Simulation summary

Calculations on PrCoGe3 in I4mm with r2SCAN yield a resistivity at 300 K of 28.6 μΩ cm. Calculations on Ti2CuSi4 in Cmcm with PBEsol yield a resistivity at 300 K of 30.7 μΩ cm.